Calculated properties

Formula	Case	Theory	Remark	Segregation energy from the film's middle (negative if favorable) [eV per Zn]
unsupported 6-cation-layer ZrO2 (001) slab cleaved from the monoclinic P21/c phase	2×1 cell, bare, doped with 1 Zn for Zr and 1 O vacancy per 54 Å² cell, dopants in the outermost cation layer	r²SCAN+rVV10	this method missed its lab check; the doped film is only metastable with the dopants in the middle	-1.738